First-principles data

With ωB97M-V/C-PCM//B3LYP-D4, we obtain for the NH$_{3}$-assisted Si-N hydrolysis step in aqueous etching of SiCN (modeled by the Si(CH$_{3}$)(NH$_{2}$)$_{2}$-NHSiH$_{3}$ cluster) (3 further explicit waters, etchant at 1 mol/L, associative path) (remark: this method missed its lab check; the change with temperature is unreliable; ωB97M-V's Si-N barriers are far below those from measured etch rates) a log10 of the Eyring rate per bond in s⁻¹ (80 °C, 1 mol/L of etchant) of -1.8.
Calculations on a Hf interstitial in ZB InP (in the lowest form on its migration path) with HSE06 hybrid DFT (remark: the same calculation in r2SCAN missed its lab check) yield a lowest principal value of the elastic dipole (positive if it expands the crystal) (charge +2, Fermi level at the valence band top) of 10.0 eV, a middle principal value of the elastic dipole (positive if it expands the crystal) (charge +2, Fermi level at the valence band top) of 13.1 eV and a highest principal value of the elastic dipole (positive if it expands the crystal) (charge +2, Fermi level at the valence band top) of 15.2 eV.
Calculations on the gas-phase protolysis Ir(acac)(cod) + HN(CH3)2 → Ir(N(CH3)2)(cod) + Hacac (Hacac: acetylacetone (enol), acac: acetylacetonate, cod: 1,5-cyclooctadiene) with ωB97X-D3(BJ) yield a reaction entropy at 298 K and 1 bar of 27.0 J/(mol K) and a zero-point contribution to the reaction enthalpy of -6.2 kJ/mol.
Calculations on a S interstitial in hexagonal TaN [P$\bar{6}$m2] (most stable site, S takes a site of N and pushes that atom out, S next to 6 Ta and 4 N, host N displaced off the lattice sites, S taken from S2 gas) with RPBE on rescaled r2SCAN geometries (remark: not checked against measurements; the small cell strains the interstitial, raising its energy) yield a solution energy (without zero-point energy) of 6.01 eV and a solution energy (with zero-point energy from r2SCAN) of 6.08 eV.
Calculations on the complex formed by a substitutional N impurity at the O site and a substitutional N impurity at the O site in θ-Al$_{2}$O$_{3}$ (charge +1, spin 1/2, on the O site with 3 Al at a mean 1.79 Å and the O site with 3 Al at a mean 1.79 Å, about C2h symmetry, nucleus: Al with 3 O at 1.73 to 1.76 Å and 1 N at 1.99 Å, 1.99 Å from the atom with the most spin, mean of 4 alike) with HSE06 hybrid DFT (remark: this charge is never the stable one) yield a quadrupole coupling eQVzz/h of ²⁷Al of 13.2 MHz, a field-gradient asymmetry η of 0.65, a net spin on the atom (in its Voronoi cell) of 0.031 electrons, a net s spin on the atom (in its PAW sphere) of 0.005 electrons, a net p spin on the atom (in its PAW sphere) of 0.015 electrons and a net d spin on the atom (in its PAW sphere) of 0.006 electrons.
With HSE06 hybrid DFT, we obtain for the complex formed by a substitutional N impurity at the O site and a substitutional Hf impurity at the Si site in quartz (SiO$_{2}$) [P3$_{2}$21] (charge +2, spin 1/2, about C1 symmetry, nucleus: O with 1 N at 1.32 Å and 1 Si at 1.74 Å, 1.32 Å from the atom with the most spin) a principal ¹⁷O hyperfine value (smallest in size) of 17.7 MHz, a principal ¹⁷O hyperfine value (middle in size) of 21.2 MHz, a principal ¹⁷O hyperfine value (largest in size) of -139 MHz and a core-polarization part of the isotropic ¹⁷O hyperfine coupling of 42.5 MHz.
Calculations on a free-standing 0.82 nm diameter [0001] nanowire of Al3Ir [P63/mmc] (27 atoms per repeat, as Al20Ir7, 300 K, current along the wire) with RPBE on rescaled r2SCAN geometries (remark: not checked against measurements; partly reconstructed from the ideal cut) yield a ballistic conductance of 2.26 G₀, a ballistic conductance per cross-sectional area of 0.321 ×10¹⁵ S/m², a ratio to the bulk's ballistic conductance per area of 0.853 and a ratio to the bulk's conductivity (at the same constant relaxation time) of 0.657.
With r2SCAN+rVV10 on rev-vdW-DF2 geometries, we obtain for an ordered monolayer of the carboxylic acid C7H6O2 (R-COOH → RCOO* + ½ H2, R = phenyl) on Au(111) (clean surface) (3.92 molecules per nm², 2 per cell) (remark: this kind of calculation missed its lab check; such changes were mostly too negative; without the herringbone reconstruction) a change in work function on coating of -0.91 eV.
With r2SCAN meta-GGA, we obtain for an O atom (bonded to 3 In and 1 Ga; 3.42 Å from the defect) at interstitial H (charge -1; as a hydroxyl; nearest metals Ga at 2.3 Å, Ga at 2.6 Å, In at 2.6 Å, In at 2.9 Å and Ga at 3.1 Å) in amorphous indium-gallium oxide (1:1 In:Ga) (remark: not checked against measurements; a learned potential made the glass; metals trap two of the electrons, and in HSE06 such forms are almost never as stable as charge +1; includes a lasting rearrangement of the glass; without the cell's charged background, about 0.2 eV higher per unit of positive charge; with the core hole its sign may differ) an initial-state O 1s binding-energy shift (relative to its element's mean in the defect-free film) of 0.04 eV and an initial-state O 1s binding-energy shift (relative to the same atom without the defect) of 0.00 eV.
With r2SCAN+rVV10, we obtain for a C atom (in C8H24N4Ta; bonded to 3 H and N; one of 8 alike) of the adsorbed product of the step O-H* + Ta(NMe2)5 → O-Ta(NMe2)4* + HNMe2 on OH-terminated amorphous Ta$_{2}$O$_{5}$ (4.7 OH nm⁻²) (coverage 0.79 per nm²) (remark: one small patch, and a learned potential made the glass; the surface is metastable, as it has a lower form; the product may have lower forms) a shortest bond length C-H of 1.09 Å, a longest bond length C-H of 1.10 Å, a bond length C-N of 1.46 Å and a height above the adsorbate-free surface's top heavy atom of -0.1 Å.
With DFT (PBEsol), we obtain for Mg-substituted rocksalt CaO (1 Mg_Ca per 16-f.u. cell) (stress-free, space group Im-3m, pseudocubic axes a ≤ b ≤ c) (remark: the same calculation in PBEsol on the r2SCAN+rVV10 structure missed its lab check) an optical permittivity along a of 3.84, an optical permittivity along b of 3.84 and an optical permittivity along c of 3.84.
Calculations on the reaction H* + H* → H2(g) (recombinative desorption) at facing atoms of two dimer rows (Ge-H and Sn-H) on otherwise unpassivated Ge(001)-(2×1) (2.56 nm² cell) with r2SCAN+rVV10 (remark: not checked against measurements) yield a reaction energy (to the separated products) of 0.48 eV, a reaction energy (to the adsorbed products, before desorption) of 0.49 eV and a desorption energy of the gaseous product of -0.01 eV.